At the HSE06 level, a F atom occupying an O lattice site next to a Ba atom occupying a Hf lattice site in monoclinic hafnium oxide shows a binding energy E$_{b}$ (energy released on pairing) for Fermi level in the middle of the gap of 1.02 eV and a binding energy E$_{b}$ (energy released on pairing) for Fermi level at the conduction band minimum of 0.98 eV.